Task: estimate the DFT-PBEsol result for a (100) film of Ta8Pd (about 10 Å thick, with Nb for the outermost Ta).
Answer: WF 3.77 eV

Task: estimate the DFT (LDA) result for rock-salt plutonium monotelluride (110) (8.7 Å slab).
Answer: WF 3.46 eV

Task: estimate the hybrid DFT (HSE06) result for the (001) surface of CaPtGe in P21/c (7.0 Å film).
Answer: WF 3.79 eV

Task: estimate the DFT-PBEsol result for SrAgCu (11-20) in P-6m2 (6.7 Å slab) (remark: doubtful).
Answer: WF 3.33 eV